Calculated properties

| Crystal | Symmetry | Theory | Result |
|---|---|---|---|
| Ba2Ag2Se3 | C2/m, no. 12 | r2SCAN+rVV10 | stiffness coefficient c11 76.4 GPa; stiffness coefficient c12 24.0 GPa; stiffness coefficient c13 32.0 GPa; stiffness coefficient c22 83.8 GPa; stiffness coefficient c23 36.5 GPa; stiffness coefficient c33 75.6 GPa |
| CsFe4HC13O13 | Cc | r2SCAN+rVV10 | stiffness coefficient c46 0.6 GPa |
| C6H14CuN2O6 | P21, no. 4 | r2SCAN+rVV10 | stiffness coefficient c44 9.2 GPa; stiffness coefficient c55 11.4 GPa; stiffness coefficient c66 11.2 GPa; stiffness coefficient c15 -3.1 GPa; stiffness coefficient c25 4.4 GPa; stiffness coefficient c35 -5.6 GPa |
| Ta3Ga2 | P4/mbm, no. 127 | r2SCAN meta-GGA | stiffness coefficient c11 354 GPa; stiffness coefficient c12 123 GPa; stiffness coefficient c13 140 GPa; stiffness coefficient c33 297 GPa; stiffness coefficient c44 150 GPa; stiffness coefficient c66 113 GPa |
| NbNi3Pd2 | Cmmm, no. 65 | r2SCAN meta-GGA | stiffness coefficient c11 293 GPa; stiffness coefficient c12 167 GPa; stiffness coefficient c13 175 GPa; stiffness coefficient c22 298 GPa; stiffness coefficient c23 172 GPa; stiffness coefficient c33 271 GPa |
| Ta4CoCu | P4/mcc | r2SCAN meta-GGA | stiffness coefficient c11 329 GPa; stiffness coefficient c12 166 GPa; stiffness coefficient c13 159 GPa; stiffness coefficient c33 342 GPa; stiffness coefficient c44 84.6 GPa; stiffness coefficient c66 69.3 GPa |
| CeNiGe2 | Cmcm, no. 63 | r2SCAN meta-GGA | stiffness coefficient c44 69.6 GPa; stiffness coefficient c55 51.5 GPa; stiffness coefficient c66 60.8 GPa |
| La3Ag4Si4 | Immm, no. 71 | r2SCAN meta-GGA | stiffness coefficient c44 58.8 GPa; stiffness coefficient c55 41.2 GPa; stiffness coefficient c66 47.6 GPa |